## monoclinic HfO2 in P21/c, C on O's site next to S on O's site, charge +1, spin 1/2, on the O site with 3 Hf at a mean 2.08 Å and the O site with 3 Hf at a mean 2.08 Å, about C1 symmetry, nucleus: C with 1 S at 1.72 Å and 3 Hf at 2.20 to 2.37 Å, part of the defect and with the most spin
PBEsol on HSE06 geometries results
isotropic ¹³C hyperfine coupling a: 42.1 MHz
axial ¹³C hyperfine coupling b (A∥ = a + 2b): 49.7 MHz
net spin on the atom (in its Voronoi cell): 0.552 electrons

## HF-mediated Si–N bond cleavage in the SiF3-N(SiH3)2 cluster model of SiN_x in water, 4 additional explicit water molecules, 1 M etchant, associative mechanism
ωB97M-V/C-PCM//B3LYP-D4 results
remark: this method missed its lab check
Gibbs energy of the reactant complex relative to the separated reactants (25 °C): 38.9 kJ/mol
Gibbs energy of the first intermediate relative to the separated reactants (adduct, 25 °C): 7.5 kJ/mol
Gibbs energy of the second transition state relative to the separated reactants (H transfer, 25 °C): 28.8 kJ/mol
Gibbs energy of the second intermediate relative to the separated reactants (adduct, 25 °C): 13.7 kJ/mol
Gibbs energy of the third transition state relative to the separated reactants (Si-O forms, 25 °C): 20.7 kJ/mol
Gibbs energy of the third intermediate relative to the separated reactants (adduct, 25 °C): -22.6 kJ/mol

## amorphous In-Ga-Zn oxide (In:Ga:Zn = 1:3:6), Zn atom (bonded to 4 O; 3.49 Å from the defect) at an O vacancy holding two H (charge +2; as one H on metal and a hydroxyl; the missing O was bonded to 1 Ga and 3 Zn; nearest metals Ga at 1.6 Å, Zn at 2.1 Å, Zn at 2.1 Å, Zn at 2.6 Å and In at 3.4 Å)
LAK on r2SCAN geometries results
remark: such values missed their lab check; a learned potential made the glass
quadrupole coupling C_Q of ⁶⁷Zn: 13.9 MHz

## 4H-carborundum, complex formed by vanadium at the silicon position and a native carbon interstitial, 4H, k site of the Si sublattice, charge state 0 with S = 1/2, near-Cs symmetry
PBEsol on HSE06 geometries results
net spin on all the C atoms: 0.33 electrons
net spin on all the Si atoms: 0.16 electrons
net spin on all the V atoms: 0.51 electrons

## reaction Rh(C2H4)2(Cp)* → Rh(cyclo[CCHCHCHCH])(C2H4)2* + H* on Rh(211) precovered with 7.3 CO per nm², slab cell with a surface area of 1.78 nm²
r2SCAN+rVV10//rev-vdW-DF2 results
remark: the same calculation in rev-vdW-DF2 missed its lab check on clean surfaces' barriers; the slab's lower magnetic state isn't used
energy of the transition state relative to the gas-phase reactant: -1.73 eV

## CoSi in P213, interstitial Br, most stable site, Br next to 3 Co and 3 Si, host Co displaced off the lattice sites, Br taken from HBr with release of H2
r2SCAN+rVV10 on rescaled r2SCAN geometries results
remark: not checked against measurements; the small cell strains the interstitial, raising its energy
solution energy (without zero-point energy): 11.57 eV
solution energy (with zero-point energy from r2SCAN): 11.58 eV

## diamond cubic elemental silicon in Fd-3m, #227, (Zn_Si + Cu_i) complex, total magnetization (μB): 2 for q = +1, 1 for q = 0
HISS results
remark: the spin is unsure; such values missed their lab check
relaxation energy (charge +1, from the geometry of charge 0): 0.13 eV
Huang Rhys factor (charge +1, from the geometry of charge 0): 6.6
effective phonon energy (charge +1, along the +1/0 configuration coordinate): 20 meV
relaxation energy (charge 0, from the geometry of charge +1): 0.15 eV
Huang Rhys factor (charge 0, from the geometry of charge +1): 6.9
effective phonon energy (charge 0, along the +1/0 configuration coordinate): 22 meV

## baddeleyite (zirconium(IV) oxide), Os_Zr, charge +2, spin 1, about C1 symmetry, nucleus: O with 1 Os at 2.01 Å and 3 Zr at 2.21 to 2.35 Å, 2.01 Å from the atom with the most spin
r2SCAN on HSE06 geometries results
quadrupole coupling eQVzz/h of ¹⁷O: -5.67 MHz
net spin on the atom (in its Voronoi cell): 0.078 electrons

## gas-phase EI fragmentation WOCl4(OH2) + e⁻ → [WOCl3(OH2)]⁺ + Cl + 2e⁻
CCSD(T)//ωB97X-D3(BJ) results
remark: not checked against measurements; some of this molecule's thresholds have a large triples correction
thermochemical threshold energy at 0 K: 10.53 eV

## amorphous In-Zn oxide (In:Zn = 1:1), O atom (bonded to 2 In and 2 Zn; 3.97 Å from the defect) at an O vacancy holding two H (charge 0; as two H on metals; the missing O was bonded to 3 In; nearest metals In at 1.9 Å, In at 2.3 Å, In at 2.4 Å, Zn at 3.2 Å and Zn at 3.3 Å)
LAK on r2SCAN geometries results
remark: such values missed their lab check; a learned potential made the glass; includes a lasting rearrangement of the glass
quadrupole coupling C_Q of ¹⁷O: 3.25 MHz

## gas-phase ligand exchange Rh(acac)(cod) + AlI3 → Rh(cod)I + Al(acac)I2, acac: acetylacetonate, cod: 1,5-cyclooctadiene
ωB97X-D3(BJ) results
transition-state entropy at 298 K and 1 bar (relative to the separated reactants, singlet path, step 2 of 2): -205.0 J/(mol K)
zero-point contribution to the transition-state enthalpy (relative to the separated reactants, singlet path, step 2 of 2): 3.3 kJ/mol

## pristine ruthenium (0001) substrate, C atom (bonded to 2 H and 2 C; one of 2 alike) of intact adsorbed (benzene)(1,3-cyclohexadiene)ruthenium, surface coverage 0.99 nm⁻²
r2SCAN ΔSCF on r2SCAN+rVV10 geometries results
remark: not checked against measurements; partly dissociated, with a bond stretched by over 18%; the hole is probably overscreened in this small cell; a charge-transfer final state, so the main line may lie higher
core-level C 1s binding-energy shift (relative to C bonded to 2 H and 2 C in gaseous Ru(C6H6)(chd), after adding the adsorbate-free surface's work function): 0.28 eV

## aqueous [CrI(H2O)5]²⁺, octahedral, quartet
ωB97M-V/SMD//B3LYP-D4 with 12 explicit outer waters results
total intrinsic atomic orbital charge on the outer waters: 0.77 e

## (0001) surface of β-Si3N4 bearing 6.0 OH and 6.0 NH per nm², one impact of a neutral 25 eV Ar atom, incident along the normal, on a line that passes 1.51 Å from H 1.1 Å above the top and 0.44 Å from H 0.5 Å above the top, slab at 0 K, at the moment of the greatest force on the projectile
HSE06 on r2SCAN geometries results
remark: not checked against measurements; one trajectory, not a mean
potential energy (relative to the slab at rest and the projectile far away): 9.90 eV

## amorphous In-Zn-O with In:Zn = 1:3, In atom (bonded to 6 O; 3.34 Å from the defect) at an O vacancy with one H 3.4 Å away (charge -1; as H on metal; the missing O was bonded to 3 In and 1 Zn; the metals nearest to the vacant site are In at 1.7 Å, Zn at 2.0 Å, Zn at 2.2 Å, Zn at 2.7 Å and Zn at 3.0 Å)
r2SCAN meta-GGA results
remark: not checked against measurements; a learned potential made the glass; it may ionize in a larger cell; metals trap two of the electrons, and in HSE06 such forms are almost never as stable as charge +1; without the cell's charged background, about 0.2 eV higher per unit of positive charge; with the core hole its sign may differ
initial-state In 1s binding-energy shift (relative to its element's mean in the defect-free film): -0.25 eV
initial-state In 1s binding-energy shift (relative to the same atom without the defect): -0.31 eV

## Nb3 cluster adsorbed on monolayer WS2, minimum-energy configuration found, non-reacted with the surface
rev-vdW-DF2 results
remark: the same calculation in r2SCAN+rVV10 missed its lab check; a cluster changed between flat and heaped in this method
energy per atom relative to the bulk metal: 2.91 eV

## dissociation step *SiICH2CHCH2 → *CH2CHCH2 + *SiI on the (110) facet of CoSi2 terminated by both Co and Si
r2SCAN+rVV10//rev-vdW-DF2 results
remark: the same calculation in rev-vdW-DF2 missed its lab check; the surface itself rearranges
activation barrier from the adsorbed reactant: 0.90 eV

## amorphous Ga-Zn-O with Ga:Zn = 5:1, O atom (neighbours Ga at 1.80 Å (which has 4 O), Ga at 1.82 Å (5 O), Zn at 2.09 Å (5 O); 3.04 Å from the defect) at an O vacancy (charge +2; the missing O was bonded to 3 Ga; nearest metals Ga at 2.6 Å, Ga at 2.7 Å, Ga at 2.8 Å, Ga at 3.0 Å and Ga at 3.4 Å)
LAK ΔSCF on r2SCAN geometries results
remark: not checked against measurements; a learned potential made the glass; without the cell's charged background, about 0.2 eV higher per unit of positive charge
core-level O 1s binding-energy shift (relative to its element's mean in the defect-free film): -0.54 eV

## amorphous Ga-Zn-O with Ga:Zn = 1:5, 15 O atoms (those within 4 Å of the defect) at an O vacancy holding one H (charge +1; as H on metal; the missing O was bonded to 1 Ga and 3 Zn; nearest metals Zn at 1.9 Å, Ga at 2.0 Å, Zn at 2.0 Å, Zn at 2.4 Å and Zn at 3.1 Å)
r2SCAN meta-GGA results
remark: not checked against measurements; a learned potential made the glass; without the cell's charged background, about 0.2 eV higher per unit of positive charge
mean initial-state O 1s binding-energy shift (relative to the same atoms without the defect): -0.20 eV

## gaseous BH(OH2), name: aquahydridoboron
binary-encounter-Bethe (BEB) theory on Hartree-Fock orbitals with an ωB97M-V threshold results
remark: this method missed its lab check; a structure keeps a stray imaginary mode
peak total electron-impact ionization cross section: 5.76 Å²

## H interstitial in amorphous In-Hf-Zn-O (In:Hf:Zn = 3:1:2)
r2SCAN meta-GGA results
remark: a learned potential made the glass; not checked against measurements; some of its traps are shallow in r2SCAN, and may ionise in a larger cell
standard deviation over sites of the energy as a hydroxyl beside two trapped electrons less that as a hydride (charge -1): 0.27 eV

## gas-phase conversion of Rh(CH2CHCH2)3 to Rh(CH2CHCH2)2(CH3CH2O) via protonolysis by CH3CH2OH with release of CH3CHCH2
ωB97X-D3(BJ) results
Rh-C distance (reacting bond in the first reactant): 2.13 Å
Rh-C Mayer bond order (reacting bond in the first reactant): 1.77
Hirshfeld charge on the Rh in the first reactant: 0.39 e
H-O distance (reacting bond in the second reactant): 0.96 Å
H-O Mayer bond order (reacting bond in the second reactant): 0.98

## bare cubic TaN(100), distorted, Mo atom (in Cl4MoO; bonded to O and 4 Cl, and to N and 2 Ta of the surface) of reacted MoOCl4 (split into Cl4Mo (on N and Ta) and O (on Ta)), coverage 0.65 per nm²
RPBE ΔSCF on r2SCAN+rVV10 geometries results
remark: its lab check passed, but had no case like this; the thin slab distorts; the surface is metastable, as it has a lower form; the slab is probably too thin, so it may be 0.4 eV off; its calibration, in a metal, may not carry over; other products may be lower; less sure for a transition metal in a compound
core-level Mo 3d5/2 binding energy (from the Fermi level, calibrated to one measured line): 228.42 eV

## gas-phase ligand exchange Cu(P(CH3)3)(acac) + SiH2Cl2 → Cu(P(CH3)3)Cl + SiH2ClOC(CH3)(CHC(CH3)(O)), acac: acetylacetonate
r2SCAN-D4//ωB97X-D3(BJ) results
remark: not checked against measurements
activation enthalpy at 298 K (from separated reactants, singlet path): 13.8 kJ/mol

## gaseous AlH2F, name: fluorodihydridoaluminium
G0W0@ωB97X-D3(BJ)//ωB97X-D3(BJ) results
binding energy of occupied level 1 (counted from the highest, with levels of like energy grouped): 11.9 eV

## O-deficient site (V_O) with added N close to the a-HfO2/a-InGa3Zn2O8 interface, distance from interface 1 into the amorphous HfO2: 2.0 Å
TASK results
remark: one site in one model; shallow levels aren't counted; the defect moves or rebonds away from this site; includes a wider rearrangement of the stack; a more oxidized form may be more stable
stable charge with the Fermi level at the VBM of amorphous InGa3Zn2O8: 5 e

## a-In–Ga–Zn–O with cation ratio In:Ga:Zn = 3:1:1, metal with a share of the trapped electrons at an O vacancy holding one H (charge -1; with two electrons trapped on metals)
LAK on r2SCAN geometries results
remark: such values missed their lab check; a learned potential made the glass; most sites may ionize in a larger cell; some sites include a lasting rearrangement of the glass; most sites are probably less stable than at charge +1
size of the quadrupole coupling C_Q of ⁶⁷Zn (mean over 5 sites where that is Zn): 24.2 MHz
size of the quadrupole coupling C_Q of ⁶⁷Zn (lowest of 5 sites where that is Zn): 12.1 MHz
size of the quadrupole coupling C_Q of ⁶⁷Zn (highest of 5 sites where that is Zn): 38.0 MHz
scatter (1σ) of the size of the quadrupole coupling C_Q of ⁶⁷Zn (over 5 sites where that is Zn): 12.1 MHz

## one H2O molecule on free-standing monolayer H-phase MoS2 with a hole of one hexagonal ring (three Mo and three S columns), at the transition state for permeation
r2SCAN+rVV10 results
remark: the gas bonds to the opening on its way, and may stay there; the molecule can also react with the sheet; within the noise
harmonic wavenumber of the guest with the sheet held still (8th highest mode): 99 cm-1

## iPrOH adsorbed on bare In0.5Ga0.5As(110), 0.69 intact molecules per nm²
rev-vdW-DF2//r2SCAN+rVV10 results
remark: the same calculation in r2SCAN+rVV10 missed its lab check; the alloy is an ordered stand-in
adsorption energy (negative if bound): -0.93 eV

## formation of HfCl3 and GeH3Cl from HfCl4 and GeH3 via gas-phase abstraction
transition-state theory with Eckart tunneling on r2SCAN-D4//ωB97X-D3(BJ) results
remark: not checked against measurements; a lower saddle may exist; strong spin-orbit coupling is left out
log10 of the rate constant in cm³ molecule⁻¹ s⁻¹ (100 °C, high-pressure limit): -23.8
log10 of the rate constant in cm³ molecule⁻¹ s⁻¹ (200 °C, high-pressure limit): -21.6
log10 of the rate constant in cm³ molecule⁻¹ s⁻¹ (300 °C, high-pressure limit): -20.1
log10 of the rate constant in cm³ molecule⁻¹ s⁻¹ (400 °C, high-pressure limit): -19.0

## cubic yttrium sesquioxide in Ia-3, #206, (Ca_Y + H_i) complex, charge 0, C1 symmetry, local vibrational mode: the highest of 3, mainly a stretch of O-H
PBEsol at r2SCAN's lattice results
harmonic wavenumber: 3183 cm-1

## SnS2 monolayer on a polar CuInP2Se6 monolayer, √3×√3 on 1×1, 30° twist, polar layer lattice-matched by strain, its polarization P directed away from SnS2, contact at its Cu-free surface
optB86b-vdW results
remark: not checked against measurements; sensitive to the choice of valence shells
interlayer binding energy: 20.96 meV/Å²
interlayer spacing between the facing atomic planes: 3.040 Å